## gaseous Ge(O)H, name: hydridooxogermanium
binary-encounter-Bethe (BEB) theory on Hartree-Fock orbitals with an ωB97M-V threshold results
remark: not checked against measurements; its ionization threshold is unsure
electron energy at the peak of the ionization cross section: 70 eV

## gas-phase ion-pair formation e⁻ + HfF4(NHMe2) → HfF4⁻ + HNMe2⁺ + e⁻
ωB97M-V//ωB97X-D3(BJ) results
remark: not checked against measurements
thermochemical threshold energy at 0 K: 9.03 eV

## monoclinic InGaZnO4 [P2/m, No. 10], (Sn_{In} + Zn_{Ga}) complex, Ga and Zn ordered in rows, charge +1, spin 1/2, on the In site with 6 O at a mean 2.19 Å, about Cs symmetry, nucleus: O with 3 Zn at 1.97 to 1.98 Å and 1 Ga at 2.00 Å, 2.61 Å from the atom with the most spin
HSE06 hybrid DFT results
net p spin on the atom (in its PAW sphere): 0.074 electrons

## copper solute at the Σ9 (114)[1-10] coincidence-site-lattice symmetric tilt boundary in bcc molybdenum, on a Mo site at a distance of 1.9 Å from the grain boundary plane, 1 solute atom per 0.84 nm² of boundary
r2SCAN meta-GGA results
remark: this method missed its lab check
segregation energy from a substitutional site in bulk Mo (negative if bound): -0.33 eV

## wurtzite Al0.75Sc0.25N with Mg on 4.17% of the cation sites and Zr on 4.17% of the cation sites, stress-free, one quasi-random Al32Sc12Zr2Mg2N48 cell, single domain
DFT-LDA results
remark: not checked against measurements
piezoelectric constant e33: 2.72 C/m²
piezoelectric constant e31: -0.80 C/m²
piezoelectric constant e15: -0.30 C/m²
piezoelectric constant e31,f of a clamped film: -2.66 C/m²

## amorphous SiO2 with 4.1×10¹⁴ OH/cm², reaction O-H* + HfCp2Cl2 → O-Hf(C5H5)2Cl* + HCl (HfCp2Cl2 = dichlorobis(cyclopentadienyl)hafnium) at a full inhibitor layer of (dimethylamino)trimethylsilane (bound by SiMe3(NMe2) + H* → SiC3H9* + C2H7N; 2.8 per nm²), in-plane cell area 1.45 nm², pressure of the gas 10 Pa
transition-state theory on rev-vdW-DF2//r2SCAN+rVV10 results
remark: not checked against measurements; a higher saddle may lie on the way; one patch of a glass that a learned potential made; the slab has a lower form; with estimated vibrations
log10 of the net rate per site in s⁻¹, ignoring competing reactions (150 °C): -36.4
log10 of the net rate per site in s⁻¹, ignoring competing reactions (250 °C): -30.0
log10 of the net rate per site in s⁻¹, ignoring competing reactions (350 °C): -25.7

## gas-phase reaction Sb(OiPr)3 → Sb(OiPr)2 + OiPr
a collision-limit estimate on r2SCAN-D4//PBE0-D3(BJ) results
remark: not checked against measurements
log10 of an upper bound on the high-pressure rate constant in s⁻¹ (200 °C): -13.7
log10 of an upper bound on the high-pressure rate constant in s⁻¹ (300 °C): -7.8
log10 of an upper bound on the high-pressure rate constant in s⁻¹ (400 °C): -3.6

## bare Co(0001) slab, MoOF4 adsorbed, 0.84 nm² supercell
transition-state theory on optB88-vdW//r2SCAN+rVV10 results
remark: not checked against measurements; the adsorbed molecule has a nearly broken bond
Arrhenius activation energy of molecular desorption (250 °C): 1.13 eV
log10 of the rate constant of molecular desorption in s⁻¹ (150 °C): 3.6
log10 of the rate constant of molecular desorption in s⁻¹ (250 °C): 6.2
log10 of the rate constant of molecular desorption in s⁻¹ (350 °C): 8.0
log10 of the rate constant of molecular desorption in s⁻¹ (450 °C): 9.2

## anatase TiO2 with 2 In for Ti and 1 O vacancy in 16 formula units, lowest arrangement found, stress-free, space group Pm, the ideal anatase cell's axes a ≤ b
DFT-LDA results
remark: the same calculation in PBEsol on the r2SCAN+rVV10 structure missed its lab check
optical permittivity along a: 6.42
optical permittivity along b: 6.03
optical permittivity along c: 5.85

## cubic Si [Fd-3m, No. 227], Si-site Hf at the (111) ISF, net charge 0, measured from its energy on the bulk site
HSE06 on r2SCAN geometries (VASP) results
remark: not checked against measurements; a lower structure may be missing
site energy (0.4 Å from the fault's middle, in hexagonal stacking): -0.321 eV
site energy (2.8 Å from the fault's middle, in hexagonal stacking): -0.066 eV
site energy (3.6 Å from the fault's middle, in cubic stacking): -0.342 eV

## the gas-phase dissociation MoO2ClI⁺ → MoO2I⁺ + Cl
ωB97M-V//ωB97X-D3(BJ) results
remark: not checked against measurements; includes a large, rough spin-orbit shift
dissociation energy at 0 K: 3.21 eV

## interstitial Sc solute atom in hydrogenated amorphous silicon carbonitride SiCN:H (39% H), charge: +1, configurational average over supercells
r2SCAN+rVV10 on r2SCAN geometries results
remark: not checked against measurements; the glass is a bond-switching model; an electronic state is unsure
barrier to migrate 10 Å from its lowest site: 4.03 eV